Computed values

crystal	symmetry	case	method	remark	density of states within about 0.4 eV of the Fermi level [states/eV per atom]
InGa2As2Bi	P3m1	-	DFT (LDA)	doubtful	0.184
Ag3Sn	P-6m2	Bi atom occupying a Sn lattice site (Bi_Sn), 25% Bi-doped	DFT (LDA)	-	0.307
Hf2Ti3CN4	R-3m	Zr atom occupying a Hf lattice site (Zr_Hf), 25% Zr-doped	DFT (r2SCAN)	-	0.363
HfSnTe2Se2	-	2D slab	DFT-PBEsol	-	0.295
CsRbW4O12	F-43m	-	DFT-PBE	-	0.506
ZrNb3C4	R-3m	W atom occupying a Zr lattice site (W_Zr), 1 out of 4	DFT-PBEsol	-	0.351
Sn4S5TeSe2	-	2D slab	DFT-PBE	doubtful	0.103
Mg6AuAg	P4/mmm	neutral Ag vacancy (V_Ag), 32 atoms per supercell	DFT (LDA)	-	0.342
C49 titanium disilicide	Cmcm	neutral Si vacancy (V_Si) (8-fold site), 30 atoms per supercell	DFT (r2SCAN)	-	0.307
TaWTe4	P-6m2	Sb atom occupying a Te lattice site (Sb_Te) (next to 3 Ta), 25% Sb-doped	DFT (r2SCAN)	doubtful: the average over energy may be far from the value at the Fermi level itself, and can even change the other way	0.378
TiPt2Se6	P-3m1	neutral Ti vacancy, 36-atom cell	optB88-vdW	-	0.299
rhombohedral Sb	R-3m	neutral H interstitial, 32-atom cell	DFT-PBE	doubtful	0.255